Computed values

## KTlO2 in R-3m, Cd substituting for Tl, 1 in 13
r2SCAN+D4 results
remark: doubtful: it includes the strain energy of another functional's geometry
substitution energy: 0.62 eV

## orthorhombic HgGeSe (110) in Pmn2₁, 9.9 Å thick
DFT-PBEsol results
electron affinity: 4.33 eV

## hexagonal GaTe in P63/mmc, Pt substituting for Te, 1 in 16
r2SCAN+D3(BJ) results
lattice constant a: 4.039 Å
lattice constant c: 16.68 Å
mean distance from the doped site to its 3 nearest neighbours: 2.447 Å
change in volume per atom: -3.312 %

## tetragonal AuIr₃Y₄ in P4/mmm, substitutional Ta impurity at the Y site (TaY) (13-fold site), 12.5% Ta doping
HISS results
density of states within about 0.4 eV of the Fermi level: 0.392 states/eV per atom

## beta-ZrSi in Cmcm, (100) surface, 11.2 Å film
DFT (r2SCAN) results
calculated band gap: 0.00 eV
measured: bulk ZrSi (phase not stated): band gap = 0 eV (metallic, no gap)

## hexagonal PdMnP in P6̄2m, neutral H interstitial defect (Hᵢ), relative to the pure elements, supercell of 27 atoms
DFT-PBEsol results
formation energy: 0.52 eV

## orthorhombic Ni₂CaP₄ in Fddd
DFT-PBEsol results
remark: without LO-TO splitting
highest zone-center phonon: 487 cm⁻¹

## tetragonal Rh₂YAs₂ (100) in P4/nmm, 8.3 Å thick
DFT-PBEsol results
density of states within about 0.2 eV of the Fermi level: 0.570 states/eV per atom